Simulation summary

the transition state of the gas-phase reaction CH3CH2SH + Si(OH)3(Si(OH)3) → SiH(OH)3 + Si(OH)3(SCH2CH3), singlet path; second reactant: a molecular model of an oxygen vacancy, which is an Si-Si bond; surface modeled: silica by ωB97X-D3(BJ) => interatomic distance R(Si-S) of the incipient bond 2.30 Å, Mayer bond order (MBO) of the Si–S bond being formed 0.70
gaseous Si(SH)2⁻, doublet, anion of: bis(sulfanyl)silicon by ωB97X-D3(BJ) => Si–S distance (center to ligand) 2.256 Å, angle between two Si–S bonds 97 degrees